Calculated properties

We ran DFT (r2SCAN) on K2NiF4-type distrontium ruthenate and found that its formation energy is -2.4 eV/atom. We ran hybrid DFT (HSE06) on Ti₅TaC₄ in #156 and found that its formation energy is -0.8 eV/atom. When SnSiO₃ in #63 is calculated with SevenNet-l3i5 (machine-learned potential), the formation energy is -1.9 eV/atom. When Ag4MoTe4 in I-42m is calculated with DFT (PBEsol), the formation energy is 0.1 eV/atom. We ran DFT (LDA) on Ni2Ag3 in I4/mmm (remark: doubtful: it includes the strain energy of another functional's geometry) and found that its formation energy is 0.2 eV/atom. When Zn₂KCsAs₂ in #164 is calculated with DFT (r2SCAN), the formation energy is -0.6 eV/atom. We ran DFT (PBEsol) on ZnSr₄O₅ in #87 and found that its formation energy is -2.4 eV/atom. When CoSr₂O₃H in #71 is calculated with DFT (r2SCAN), the formation energy is -2.0 eV/atom.